Compound, Space group, Theory, Remark, Mixing energy relative to MgTiO₃ and CaTiO₃ in the R3̄ structure [meV atom⁻¹]
calcium magnesium titanium oxide CaMgTi₂O₆, #146, revTPSS, doubtful: it includes the strain energy of another functional's geometry, 6.886